Computed values

Mo (110), bare, reaction Hf(NMe2)4 → C8H23HfN4* + H* (by C-H scission; Hf(NMe2)4 = tetrakis(dimethylamido)hafnium) at a full inhibitor layer of acetic acid (bound by AcOH → C2H3O* + O* + ½ H2; 3.9 per nm²), less one molecule per cell,, 10 Pa gas pressure, 1.54 nm² cell by transition-state theory on rev-vdW-DF2//r²SCAN+rVV10 (remark: not checked against measurements; an unconfirmed saddle; with estimated vibrations) -> Arrhenius activation energy for reaction from the adsorbed state (250 °C) 0.27 eV, lg(k/s⁻¹) for the reaction starting from the adsorbed state, 250 °C 10.5, log10 kr (reverse reaction, kr in s⁻¹) at 250 °C 1.6, base-10 logarithm of the reactive sticking coefficient, 250 °C -0.1